Simulation summary

Crystal & System & Functional & Remark & Result \\
\hline
decomposition of adsorbed CH$_2$C(O)O to adsorbed CH$_2$ and adsorbed CO$_2$ on the Ru(0001) surface & - & optB88-vdW//rev-vdW-DF2 & not checked against measurements & energy of reaction with all species adsorbed separately 0.40 eV \\
isolated Ag⁰–Re⁰ atom pair & lowest electronic state found, spin-unrestricted & scalar-relativistic r2SCAN & - & excess of α over β electrons at an interatomic distance of 0.4 Å 4; excess of α over β electrons at an interatomic distance of 0.45 Å 2; excess of α over β electrons at an interatomic distance of 0.5 Å 2; excess of α over β electrons at an interatomic distance of 0.6 Å 4; excess of α over β electrons at an interatomic distance of 0.7 Å 2; excess of α over β electrons at an interatomic distance of 0.8 Å 2 \\
amorphous 5:1:3 indium-gallium-zinc oxide & O atom (bonded to 4 In; to 3 In without the defect; 2.95 Å from the defect) at interstitial H (charge -1; as a hydroxyl; nearest metals In at 2.4 Å, In at 2.6 Å, In at 2.6 Å, Ga at 2.7 Å and In at 3.0 Å) & LAK on r2SCAN geometries & such values missed their lab check; a learned potential made the glass; the structure isn't a minimum in HSE06; it may ionize in a larger cell; metals trap two of the electrons, and in HSE06 such forms are almost never as stable as charge +1 & ¹⁷O NMR quadrupolar coupling parameter C_Q 2.92 MHz \\
amorphous 1:1:4 indium-gallium-zinc oxide & Zn atom (bonded to 4 O; 3.59 Å from the defect) at an O vacancy holding two H (charge 0; as two H on metals; the missing O was bonded to 4 Zn; nearest metals Zn at 1.9 Å, Zn at 2.0 Å, Zn at 2.1 Å, Zn at 2.1 Å and Zn at 3.7 Å) & HSE06 on r2SCAN geometries & such values missed their lab check; a learned potential made the glass; includes a lasting rearrangement of the glass & ⁶⁷Zn quadrupolar coupling constant C_Q 16.5 MHz \\